Calculated properties

- Ca2NbNi3As4 in C222, P substituting for As (site 3 of 3), 1 in 12: r2SCAN meta-GGA lattice constant a 5.821 Å, lattice constant b 5.835 Å, lattice constant c 10.06 Å, mean distance from the doped site to its 5 nearest neighbours 2.414 Å, change in volume per atom -0.878 %
- Zr3Pt3Zn2Ga in Amm2: r2SCAN meta-GGA density of states within about 0.4 eV of the Fermi level 0.521 states/eV per atom
- TaMo3S7Te in P3m1, neutral Mo-site vacancy (site 1 of 3), periodic cell with 36 atoms: r2SCAN+rVV10 mean outward shift of the defect site's first shell of neighbours 0.017 Å, largest shift of a host atom 0.178 Å
- VTe2H in R3m: r2SCAN+D3(BJ) calculated widest gap near the Fermi level 0.848 eV, calculated gap between filled and empty levels 0.848 eV